[r2SCAN+rVV10] amorphous Al2O3 surface with an OH density of 7.2 nm⁻², reaction TiCl4 → TiCl3* + Cl*, 1.11 nm² cell (remark: this method missed its lab check on barriers; an unconfirmed saddle; one patch of a glass that a learned potential made; other bonds change too; the saddle may be that of another motion; the slab has a lower form): barrier height measured from the adsorbed state = 0.39 eV, TS energy relative to separated reactants = -1.21 eV
[ωB97M-V//r2SCAN+rVV10] H-covered Si(001)-2×1, strained by +1.5% in its plane, reaction Ge2H6(g) + H* → GeH3* + GeH4(g) (exchange with a surface group; the molecule's Ge atom gives one of its own H atoms to the leaving group, and takes the surface's) at a surface Si atom, 2.44 nm² cell (remark: not checked against measurements): ΔE‡ (from the adsorbed state) = 1.84 eV, transition state energy with respect to the isolated reactants = 1.32 eV, reverse activation energy from the adsorbed products = 1.78 eV, ΔE‡_overall, largest rise from any state to a subsequent one, desorption step included = 1.84 eV
[ωB97M-V//r2SCAN+rVV10] α-cristobalite SiO2(101) with 4.9 single Si-OH groups per nm², reaction O-SiCl3* + H2O + H2O → O-SiCl2(OH)* + HCl + H2O (co-reactant's ligand exchange; following O-H* + SiCl4 → O-SiCl3* + HCl; the grafted Si is bonded to one O of the surface), 1.63 nm² cell (remark: r2SCAN+rVV10 missed its lab check on barriers; a higher saddle may lie on the way): ΔE‡ (from the adsorbed state) = 0.65 eV, transition state energy with respect to the isolated reactants = -0.72 eV, reverse reaction barrier measured from an intermediate = 0.45 eV, ΔE‡_overall, largest rise from any state to a subsequent one, desorption step included = 1.26 eV
[r2SCAN+rVV10] hydroxylated beta-Ga2O3 (010) surface with 5.8 terminal and 5.8 bridging OH groups per square nanometre, reaction O-ZnEt* + H2O → O-Zn(OH)* + C2H6 (co-reactant's ligand exchange; following O-H* + ZnEt2 → O-ZnEt* + C2H6; the grafted Zn is bonded to one O and two OH of the surface), 1.37 nm² cell (remark: this method missed its lab check on barriers; the barrier may be largely the molecule's release from another site): ΔE‡ (from the adsorbed state) = 0.58 eV, transition state energy with respect to the isolated reactants = -0.35 eV, reverse activation energy from the adsorbed products = 1.06 eV
[RPBE//r2SCAN+rVV10] bare Ru(0001), reaction NH3 → NH2* + H* (dissociative adsorption), 1.01 nm² cell (remark: r2SCAN+rVV10 missed its lab check on barriers): ΔE‡ (from the adsorbed state) = 1.35 eV, transition state energy with respect to the isolated reactants = 0.72 eV, activation energy of the reverse reaction = 1.34 eV
[ωB97M-V//r2SCAN+rVV10 with a CCSD(T) cluster correction] 4H-polytype SiC(11-20) otherwise covered by H, reaction CH3* → CH2* + H* (decomposition of an adsorbed fragment; the group's H moves to a surface C atom that is bonded to its site) at two bonded surface atoms (Si-CH3 and bare C), 1.07 nm² cell (remark: r2SCAN+rVV10 missed its lab check on barriers): activation energy barrier (Ea) = 1.98 eV, activation energy of the reverse reaction = 2.02 eV
[HSE06-D3(BJ)//r2SCAN+rVV10] amorphous WO3 with 4.1 × 10¹⁴ OH/cm² (model of W native oxide), reaction O-H* + butanal → O-(butanal·H)*, 1.46 nm² cell (remark: r2SCAN+rVV10 missed its lab check on barriers; one patch of a glass that a learned potential made): barrier height measured from the adsorbed state = 0.46 eV, TS energy relative to separated reactants = -0.53 eV
[rev-vdW-DF2//r2SCAN+rVV10] OH-terminated a-MoO3 (4.1 OH/nm²) as a model for molybdenum native oxide, reaction OH* + H2 → H* + H2O, 1.46 nm² cell (remark: r2SCAN+rVV10 missed its lab check on barriers; a higher saddle may lie on the way; a lower path may exist; one patch of a glass that a learned potential made): barrier height measured from the adsorbed state = 1.31 eV, TS energy relative to separated reactants = 1.19 eV